Calculated properties

crystal & space group & system & theory & remark & surface energy [J m⁻²] \\
\hline
CaNiAs2O7(001) & P21/c, monoclinic & - & r²SCAN+U & - & 0.86 \\
Y4MgS7 & Cm & (201) surface & r²SCAN+rVV10 & - & 0.99 \\
Ni7Al(100) & Fm-3m, cubic & - & r²SCAN & - & 2.48 \\
Mn3Co4Ge(114) & I4/mmm, tetragonal & - & r²SCAN & - & 2.23 \\
MgNiIn4(110) & I4/mcm, tetragonal & non-spin-polarized & r²SCAN+rVV10 & - & 0.80 \\
Ba2Zn2Sb2O(11-24) & P63/mmc, hexagonal & - & r²SCAN & - & 0.66 \\
MgHg2CdTe4(100) & I-4, tetragonal & - & r²SCAN & - & 0.41 \\
CuGeON & Pmc21 & (110) surface & r²SCAN & - & 1.42 \\
HoNiCu4(30-31) & P-6m2, hexagonal & non-spin-polarized & r²SCAN & - & 1.69 \\
CoAl6(112) & Cmcm, orthorhombic & non-spin-polarized & PBEsol & perhaps lowered by a distortion & 1.08 \\
Mg7In5(201) & Cmmm, orthorhombic & - & r²SCAN & - & 0.53 \\
LuBi2O4Cl(001) & P4/mmm, tetragonal & - & r²SCAN+rVV10 & may be polar & 1.21 \\
PdSnAs & P21/c & (011) surface & r²SCAN & - & 0.92 \\
Cs2Cd3Te4(001) & Ibam, orthorhombic & - & r²SCAN+rVV10 & may be polar & 0.70 \\
YZrGa3 & Cmcm & (131) surface & r²SCAN & - & 1.30 \\
Rb2S & Pnma & (001) surface & r²SCAN+rVV10 & - & 0.33 \\